Calculated properties

crystal; space group; system; functional; mean atomic volume [A^3/atom]
Co3Ni3P2As4; Cm, No. 8; -0.8% biaxial strain in the (010) plane; MACE-MPA-0 (machine-learned potential); 13.3